amorphous Ga-Zn oxide (Ga:Zn = 1:5), Zn atom (bonded to 4 O; 2.71 Å from the defect) at interstitial H (charge -1; as H on metal; nearest metals Zn at 1.6 Å, Ga at 2.6 Å, Zn at 2.7 Å, Zn at 3.0 Å and Ga at 3.0 Å) by r²SCAN (remark: such values missed their lab check; a learned potential made the glass; usually not the lowest form at this charge; includes a lasting rearrangement of the glass) => ⁶⁷Zn quadrupole coupling constant (C_Q) 19.5 MHz, quadrupolar asymmetry 0.87